Compound, Case, Functional, Remark, Nuclear quadrupole coupling constant C_Q of ¹⁷O [MHz], Electric field gradient asymmetry parameter
non-crystalline InGaZnO4, "O atom (bonded to 2 In, 1 Ga and 1 Zn; 3.26 Å from the defect) (the higher in coupling of 2 such) at an O vacancy holding two H (charge +2; as one H on metal and a hydroxyl; the missing O was bonded to 1 Ga and 3 Zn; nearest metals Zn at 1.8 Å, Zn at 1.9 Å, Zn at 2.7 Å, Ga at 3.1 Å and In at 3.4 Å)", DFT-r2SCAN, such values missed their lab check; a learned potential made the glass, 2.78, 0.39